Simulation summary

## orthorhombic GaHf₃N (Cmcm), neutral Hf self-interstitial, 30 atoms per supercell
DFT-r2SCAN results
density of electronic states g(E) within roughly 0.4 eV on either side of the Fermi level: 0.453 states/eV per atom

## hexagonal Hf₄C₂AsSe (P6̄m2), (112̄0) surface, 8.5 Å thin film
r2SCAN+SOC results
work function Φ: 3.76 eV